DFT results

Task: estimate the r2SCAN+U result for Co1 O2 [Pa-3].
Answer: shear modulus of elasticity 182.9 GPa and Young's modulus 448 GPa

Q: What does DFT-r2SCAN give for B1 Gd6 N1 Tl2 [Fm-3m]?
A: The shear modulus of elasticity is 53.9 GPa and the Young's modulus is 129 GPa.

Q: What does DFT-r2SCAN give for TiV2O3 [P4/mmm]?
A: The shear modulus of elasticity is 136 GPa and the Young's modulus is 339 GPa.

Task: estimate the DFT-r2SCAN result for NaHS [P3112].
Answer: shear modulus of elasticity 6 GPa and Young's modulus 17 GPa

Q: What does DFT-r2SCAN give for Eu1 H1 O2 V1 [P4/mmm]?
A: The shear modulus of elasticity is 95 GPa and the Young's modulus is 235 GPa.

Q: What does DFT-r2SCAN give for Pd2HgIn [Pm-3m]?
A: The shear modulus of elasticity is 19 GPa and the Young's modulus is 54 GPa.

Task: estimate the DFT-r2SCAN result for Cr1 Ge1 Hf1 [I4/mmm] (ISPIN = 1).
Answer: shear modulus of elasticity 81 GPa and Young's modulus 210 GPa

Q: What does DFT-r2SCAN give for Al1 Au1 Lu1 [P-6m2] (ISPIN = 1)?
A: The shear modulus of elasticity is 55 GPa and the Young's modulus is 140 GPa.

Q: What does DFT-r2SCAN give for NaCuSe [P63/mmc]?
A: The shear modulus of elasticity is 24 GPa and the Young's modulus is 61 GPa.

Q: What does DFT-PBE give for In1 Pd2 Sm1 [Fm-3m]?
A: The shear modulus of elasticity is 19.5 GPa and the Young's modulus is 55 GPa.

Q: What does DFT-r2SCAN give for Na2GeTeO6 [P-31c]?
A: The shear modulus of elasticity is 49 GPa and the Young's modulus is 126 GPa.

Task: estimate the DFT-r2SCAN result for As1 Lu2 O2 [I4/mmm] (ISPIN = 1).
Answer: shear modulus of elasticity 30 GPa and Young's modulus 80 GPa

Task: estimate the DFT-r2SCAN result for chalcostibite CuSbS2 [Pnma].
Answer: shear modulus of elasticity 29 GPa and Young's modulus 72 GPa

Q: What does DFT-r2SCAN give for TiCo2Si2 [I4/mmm]?
A: The shear modulus of elasticity is 103 GPa and the Young's modulus is 264 GPa.

Task: estimate the DFT-r2SCAN result for Be1 Cu1 Mg1 [Imma].
Answer: shear modulus of elasticity 75 GPa and Young's modulus 180 GPa

Q: What does DFT-PBE give for jadeite (NaAlSi2O6) [C2/c]?
A: The shear modulus of elasticity is 77 GPa and the Young's modulus is 191 GPa.
Experiment gives it a shear modulus of 84 GPa (clinopyroxene).

Q: What does DFT-r2SCAN give for Pa2 V1 [P6/mmm]?
A: The shear modulus of elasticity is 94.2 GPa and the Young's modulus is 228 GPa.

Task: estimate the DFT-r2SCAN result for Be3 Eu4 F2 Ge3 [R3m].
Answer: shear modulus of elasticity 52.9 GPa and Young's modulus 125 GPa

Task: estimate the r2SCAN+rVV10 result for Ag3 Rb1 Te2 [P-1].
Answer: shear modulus of elasticity 11.2 GPa and Young's modulus 30.1 GPa

Task: estimate the DFT-r2SCAN result for C1 Cd2 N1 Ni6 [P4/mmm].
Answer: shear modulus of elasticity 70 GPa and Young's modulus 189 GPa

Task: estimate the r2SCAN+rVV10 result for Gd2 I1 Mn2 [P63/mmc].
Answer: shear modulus of elasticity 31.1 GPa and Young's modulus 77 GPa

Q: What does DFT-r2SCAN give for Fe2VGa [Fm-3m]?
A: The shear modulus of elasticity is 97 GPa and the Young's modulus is 242 GPa.

Task: estimate the DFT-r2SCAN result for Al1 Cd1 Zn6 [P-6m2].
Answer: shear modulus of elasticity 24 GPa and Young's modulus 66 GPa

Task: estimate the DFT-PBE result for WFe2Be [Fm-3m].
Answer: shear modulus of elasticity 134 GPa and Young's modulus 342 GPa

Task: estimate the DFT-r2SCAN result for Al2 Au2 K1 [I4/mmm] (ISPIN = 1).
Answer: shear modulus of elasticity 18 GPa and Young's modulus 49 GPa

Q: What does DFT-r2SCAN give for Ba3Sc4O9 [I4/mmm]?
A: The shear modulus of elasticity is 52 GPa and the Young's modulus is 131 GPa.

Task: estimate the DFT-r2SCAN result for Al3 Cu1 Ni2 Sc3 [P-62m].
Answer: shear modulus of elasticity 38 GPa and Young's modulus 102 GPa

Q: What does r2SCAN+rVV10 give for ordered KW1.5Mo1.5Te3 [P-6]?
A: The shear modulus of elasticity is 23 GPa and the Young's modulus is 57 GPa.

Task: estimate the DFT-r2SCAN result for Lu2 Ni2 Pb1 [P4/mbm] (ISPIN = 1).
Answer: shear modulus of elasticity 36 GPa and Young's modulus 95 GPa

Task: estimate the DFT-r2SCAN result for Co1 Sc1 Si3 [Cmmm].
Answer: shear modulus of elasticity 79 GPa and Young's modulus 199 GPa

Q: What does r2SCAN+rVV10 give for Au1 Bi2 Cu1 Na4 [C2/m]?
A: The shear modulus of elasticity is 15 GPa and the Young's modulus is 38 GPa.

Q: What does DFT-r2SCAN give for Ge1 Nb1 O6 Y1 [P312]?
A: The shear modulus of elasticity is 75 GPa and the Young's modulus is 196 GPa.